DFT results

crystal & symmetry & system & functional & result \\
\hline
orthorhombic In$_{4}$AlP$_{3}$Sb$_{2}$ & Imm2 & - & evGW@r²SCAN & theoretical band gap 0.78 eV \\
monoclinic IrPtCo$_{6}$Ni$_{2}$ & Pm & - & GAM & total magnetic moment per atom 1.34 μB per atom \\
tetragonal SrAl$_{2}$Te$_{4}$ & P4/nbm & - & DFT-PBEsol & theoretical widest gap in the density of states around E$_{F}$ 1.259 eV; theoretical E$_{LUMO}$ − E$_{HOMO}$ 1.259 eV \\
triclinic Na$_{2}$SVO$_{4}$F$_{3}$ & P$\bar{1}$ & neutral vanadium monovacancy (site 1 of 2), supercell size: 44 atoms & DFT-r2SCAN & M$_{tot}$ per cell 3 μ_B; largest on-site spin moment 0.846 μ_B \\